First-principles data

The complex formed by Hf replacing Si and a vacancy on the N sublattice in beta-trisilicon tetranitride (P6₃/m, #176) (nitrogen site having 3 silicon neighbours, mean distance 1.73 Å, excess of spin-up over spin-down worth 1 μB at charge 0 and 0 μB at charge -1) was studied in HSE06 + one-dimensional multiphonon theory (remark: other routes probably dominate; such values missed their lab check badly, and real capture can be far faster), where its direct multiphonon hole capture cross-section at 150 K, charge state -1 equals 4.4e-24 cm², its direct multiphonon hole capture cross-section at 450 K, charge state -1 equals 3.2e-23 cm², its Cp (300 K, direct multiphonon capture, defect charge q = -1 before capture) equals 9.7e-17 cm³/s and its activation energy of the hole capture cross section near 300 K for charge state -1 equals 0.06 eV.